First-principles data

compound, system, functional, average Si–Si bond distance to the substrate before the kick [Å], "Si-Br interatomic distance within the group, before the kick [Å]", total Bader charge of the group before recoil [e]
"initially bare Si(100), with buckled dimers (p(2×2)), then modified (added Br: 1.7 per nm²)", "recoil ejection of SiBr from the surface, kick along the outward normal to the group SiBr as a whole, which has 3 Si-Si bonds to the surface and whose Si lies 2.08 Å below the highest atom, 1.18 nm² cell at 0 K", r2SCAN, 2.37, 2.24, -0.01